Simulation summary

Task: estimate the r2SCAN+rVV10//rev-vdW-DF2 result for the reaction Ru(hfac)2(CO)2* → Ru(hfac)(CO)2* + hfac* on Ru(0001) precovered with 15.7 Zn per nm² (1.59 nm² cell, hfac: hexafluoroacetylacetonate) (remark: the same calculation in rev-vdW-DF2 missed its lab check on clean surfaces' barriers; DFT didn't follow the whole path).
Answer: activation barrier from the adsorbed reactant 1.01 eV and energy of the transition state relative to the gas-phase reactant 0.37 eV

Q: What does optB88-vdW//rev-vdW-DF2 give for the reaction SiCl* → Cl* + Si* on Ni-terminated δ-Ni2Si(100) (axes b < a < c) precovered with 3.8 SiCl per nm² (cell cross-section 1.05 nm^2) (remark: the same calculation in rev-vdW-DF2 missed its lab check on clean surfaces' barriers)?
A: The activation barrier from the adsorbed reactant is 0.64 eV and the reverse activation barrier from the separately adsorbed products is 0.48 eV.

Q: What does r2SCAN+rVV10//rev-vdW-DF2 give for the reaction Ti(CH3CH(CH3)O)4* → Ti(CH3CH(CH3)O)3(CH3C(CH3)O)* + H* on Si/Ti-terminated Ti5Si3(0001) (remark: the same calculation in rev-vdW-DF2 missed its lab check; run without spin, with rev-vdW-DF2's change with spin added; the program warned about an electronic state)?
A: The activation barrier from the adsorbed reactant is 0.69 eV and the energy of the transition state relative to the gas-phase reactant is -3.39 eV.

Task: estimate the RPBE//rev-vdW-DF2 result for Si2Cl6* → SiCl2SiCl3* + Cl* on NbSi2(10-12), Si-terminated, 3.3 N(CH3)2 nm⁻² precoverage (cell cross-section 1.53 nm^2) (remark: an adsorbed state may be short-lived; the layer rearranges into a higher form than its reference, and a lower one may exist; the search may have missed a lower arrangement of the layer; getting through the layer probably has a higher barrier; the reactant is unbound in this method, so this means little).
Answer: activation barrier from the adsorbed reactant 1.35 eV